compound & symmetry & system & functional & defect's formation energy in mid-gap, under the growth that favours it [eV] \\
\hline
Zn$_{2}$SnSiN$_{4}$ & #31 & vanadium incorporated on the tin sublattice & the study of a defect (r²SCAN, against HSE06's band edges) & 0.71 \\